| formula | space group | system | theory | result |
|---|---|---|---|---|
| Hf₂ZrSiS₈ | P4̄2m | - | HSE12s | computed energy band gap 1.6 eV |
| C7H7NO2Se4 | P21/c | on the lattice of C7H7NO2S4 | r2SCAN+D3(BJ) | conduction-band effective mass 2.10 m0 |